Computed values

Crystal & Space group & Method & Result \\
\hline
Ag3Au2In2 & C2/m & DFT (r2SCAN) & density of states at the Fermi level with spin-orbit coupling 0.28 per eV per atom \\
Y3Mg3AuAl2 & P-62m & DFT (r2SCAN) & density of states at the Fermi level with spin-orbit coupling 0.42 per eV per atom \\
BaAu$_{3}$As & I4mm & DFT (r2SCAN) & density of states at the Fermi level with spin-orbit coupling 0.32 per eV per atom \\
Fe$_{2}$PdPt$_{4}$Cu & P4mm & DFT (r2SCAN) & density of states at the Fermi level with spin-orbit coupling 0.69 per eV per atom \\
Zr$_{4}$BiSbP$_{2}$ & P$\bar{6}$m2 & DFT (r2SCAN) & density of states at the Fermi level with spin-orbit coupling 0.24 per eV per atom \\
LaY$_{2}$ScSb$_{4}$ & P2/m & r2SCAN+rVV10 & density of states at the Fermi level with spin-orbit coupling 0.13 per eV per atom \\
Au$_{5}$InSb$_{2}$ & P2$_{1}$/m & DFT (r2SCAN) & density of states at the Fermi level with spin-orbit coupling 0.30 per eV per atom \\
Zr$_{3}$PbC$_{2}$ & P6$_{3}$/mmc & DFT (r2SCAN) & density of states at the Fermi level with spin-orbit coupling 0.28 per eV per atom \\
Mg$_{8}$PtGe$_{2}$ & C2/m & DFT (r2SCAN) & density of states at the Fermi level with spin-orbit coupling 0.21 per eV per atom \\
Ru$_{9}$Zn$_{7}$Sb$_{8}$ & Fm$\bar{3}$m & DFT (r2SCAN) & density of states at the Fermi level with spin-orbit coupling 0.36 per eV per atom \\
Au$_{5}$Zn$_{5}$Al & P$\bar{1}$ & DFT (r2SCAN) & density of states at the Fermi level with spin-orbit coupling 0.24 per eV per atom \\
LaPtCu & P-6m2 & DFT (r2SCAN) & density of states at the Fermi level with spin-orbit coupling 0.60 per eV per atom; E$_{coh}$ (SOC) 5.07 eV atom⁻¹ \\
Sc$_{2}$Ir$_{5}$GeB$_{2}$ & P4/mbm & DFT (r2SCAN) & density of states at the Fermi level with spin-orbit coupling 0.24 per eV per atom \\
Ti$_{3}$IrTe$_{6}$ & R$\bar{3}$ & DFT (r2SCAN) & density of states at the Fermi level with spin-orbit coupling 0.51 per eV per atom \\
HfZrSbAs & P6$_{3}$mc & DFT (r2SCAN) & density of states at the Fermi level with spin-orbit coupling 0.25 per eV per atom \\
Sc$_{5}$Hf$_{2}$Zr$_{5}$ & P$\bar{1}$ & DFT (r2SCAN) & density of states at the Fermi level with spin-orbit coupling 1.15 per eV per atom; E$_{coh}$ (SOC) 4.96 eV atom⁻¹ \\
La$_{2}$Pd$_{3}$PtAs$_{4}$ & P$\bar{4}$m2 & DFT (r2SCAN) & density of states at the Fermi level with spin-orbit coupling 0.33 per eV per atom \\
Ca$_{8}$PtSn$_{2}$ & C2/m & DFT (r2SCAN) & density of states at the Fermi level with spin-orbit coupling 0.31 per eV per atom \\
TiPt$_{3}$Al & C2/c & DFT (r2SCAN) & density of states at the Fermi level with spin-orbit coupling 0.38 per eV per atom; E$_{coh}$ (SOC) 5.71 eV atom⁻¹ \\
URe$_{2}$ & Cmcm & DFT (r2SCAN) & density of states at the Fermi level with spin-orbit coupling 1.36 per eV per atom \\
Li$_{3}$YBi$_{2}$ & P$\bar{3}$m1 & DFT (r2SCAN) & density of states at the Fermi level with spin-orbit coupling 0.07 per eV per atom \\
TaCrP & P-62m & DFT (r2SCAN) & density of states at the Fermi level with spin-orbit coupling 0.49 per eV per atom; E$_{coh}$ (SOC) 5.46 eV atom⁻¹ \\
Y$_{3}$Co$_{2}$Sn$_{3}$ & Cmcm & DFT (r2SCAN) & density of states at the Fermi level with spin-orbit coupling 0.51 per eV per atom \\
AuNZr$_3$ & Cmcm & DFT (r2SCAN) & density of states at the Fermi level with spin-orbit coupling 0.63 per eV per atom \\